crystal & space group & case & theory & result \\
\hline
L12 ScGa3 & Pm-3m & - & PBE & density of electronic states g(E) within roughly 0.2 eV on either side of the Fermi level 0.420 states/eV per atom \\
L12 ZrIr3 & Pm-3m & +3% biaxial strain in the (001) plane, other dimensions held & LDA & density of electronic states g(E) within roughly 0.2 eV on either side of the Fermi level 0.725 states/eV per atom; ⟨v$_F$⟩ 5.017 10⁵ m/s; elastic strain energy 53.66 meV/atom; half-trace of the in-plane stress tensor (compression negative) 17.80 GPa \\